First-principles data

sodium orthostannate (Cmcm, No. 63) was studied in DFT-r2SCAN, where its hole mass (along c) equals 2.3 m_e, its hole mass (along a) equals 18 m_e and its hole mass (along b) equals 24 m_e.

Within r2SCAN+rVV10, Rb2LiAlAs2 (Ibam) is found to have a volume of 26.3 Å³ per atom.

Within DFT-r2SCAN, GaGe4Ni2Y4 (C2/m, No. 12) is found to have a bulk modulus of 96 GPa.

Within DFT-r2SCAN, Al4Ca2MgZn3 (P-4m2, No. 115) is found to have a formation energy of -0.25 eV per atom.

strontium metavanadate (C222, No. 21) was studied in DFT-r2SCAN, where its energy above hull equals 1 meV/atom, its cohesive energy equals 5.95 eV/atom and its density equals 3.65 g/cm³.

Within DFT-r2SCAN, Y2ZrCo (Pnma) is found to have a states at the Fermi level per eV per atom of its element (Y 4d) of 0.85, a states at the Fermi level per eV per atom of its element (Zr 4d) of 1.32 and a states at the Fermi level per eV per atom of its element (Co 3d) of 0.63.

Within DFT-r2SCAN, Ir-193 Mossbauer data on Ba2In3Ir2 (C2/m, No. 12) is found to have an isomer shift against Ir metal (Ir) of 0.03 mm/s.

F4Mn3O2 (C2, No. 5) was studied in r2SCAN+U, where its Curie temperature equals 255 K, its mean field temperature equals 473 K, its Curie Weiss temperature equals 465 K, its magnon bandwidth equals 113 meV, its spin wave stiffness equals 43 meV Å² and its exchange stiffness equals 2.1 pJ/m.